r²SCAN+rVV10 gives C14H15NO2S (P-1) a formation energy of -0.1 eV/atom.

r2SCAN meta-GGA gives IrCd2CaO6 (P2_1/c) a formation energy of -1.5 eV/atom.

r2SCAN meta-GGA gives Ti8Si2C3N3 (P-3m1) a formation energy of -1.3 eV/atom.

r2SCAN meta-GGA predicts that Ni9Zr2Ca (R-3m) has a formation energy of -0.3 eV/atom.

r²SCAN+U predicts that Co4MgP12O36 (P1) has a formation energy of -2.2 eV/atom.

r²SCAN+rVV10 predicts that PdPbRb2Br6 (Fm-3m) has a formation energy of -1.2 eV/atom.

r2SCAN meta-GGA gives HfPd8Al2 (Immm) a formation energy of -0.7 eV/atom.

r2SCAN meta-GGA gives AlLa2Ge6 (C2/m) a formation energy of -0.5 eV/atom.

r2SCAN meta-GGA gives LaRh6Sn3Si (P-6m2) a formation energy of -0.7 eV/atom.

r2SCAN meta-GGA gives Ru2VTi3 (P4/mmm) a formation energy of -0.6 eV/atom.

r2SCAN meta-GGA gives YLa (Pmmn) a formation energy of 0.0 eV/atom.

r2SCAN meta-GGA gives Y4Mg3Ni (P4/mmm) a formation energy of -0.1 eV/atom.

r2SCAN meta-GGA predicts that Mn22AlC6 (Fm-3m) has a formation energy of 0.0 eV/atom.

r²SCAN+rVV10 predicts that LiUI4Br2 (C2/m) has a formation energy of -1.2 eV/atom.

r²SCAN+rVV10 predicts that C21H21NO (P1) has a formation energy of -0.1 eV/atom.

r2SCAN meta-GGA predicts that CuRh2La4 (Cm) has a formation energy of -0.5 eV/atom.

r²SCAN+rVV10 predicts that C16H16N2O4 (P-1) has a formation energy of -0.3 eV/atom.

r2SCAN meta-GGA predicts that K2Pr2IrO7 (R-3c) has a formation energy of -2.3 eV/atom.

r²SCAN+rVV10 predicts that PbAg3Cl8 (Cm) has a formation energy of -0.7 eV/atom.

r2SCAN meta-GGA predicts that β-K2SO4-type Cs2SeO4 (Pnma) has a formation energy of -1.6 eV/atom. Measurements on it find a formation enthalpy of -272.34 kcal/mol (298 K).

r2SCAN meta-GGA gives InPt4Ba2As3 (P-4m2) a formation energy of -0.8 eV/atom.

r²SCAN+rVV10 predicts that AlNi5Te2 (I4/mmm) has a formation energy of -0.3 eV/atom.

r2SCAN meta-GGA predicts that Cu2HfAl (P63/mmc) has a formation energy of -0.4 eV/atom.

r2SCAN meta-GGA predicts that SrNi6Ga4 (P-6m2) has a formation energy of -0.3 eV/atom.

r2SCAN meta-GGA gives Al2Rh4MnCr (P4/mmm) a formation energy of -0.8 eV/atom.

r2SCAN meta-GGA gives CaPd4Zn8 (I4/mmm) a formation energy of -0.5 eV/atom.

r2SCAN meta-GGA predicts that SnGaY2 (Amm2) has a formation energy of -0.8 eV/atom.

r²SCAN+rVV10 predicts that C18H10S2 (P2_1/c) has a formation energy of 0.0 eV/atom.

r2SCAN meta-GGA gives RuK3O5 (P3_121) a formation energy of -1.4 eV/atom.

r2SCAN meta-GGA gives Y2NiPd (Pmc21) a formation energy of -0.6 eV/atom.

r2SCAN meta-GGA gives Pt2Mg3Ge2 (Pbcm) a formation energy of -0.6 eV/atom.

r2SCAN meta-GGA predicts that RuMnP (P-62m) has a formation energy of -0.7 eV/atom.